{"formula": "Cu4Hg2Sn2SeSTe6", "sg": "Cm, no. 8", "xc": "rMS-RPBEl", "remark": "doubtful: it includes the strain energy of another functional's geometry", "energy relative to the composition-weighted average of Cu2HgSnSeTe3 and Cu2HgSnSTe3 in their Cm forms [meV per atom]": 0.577}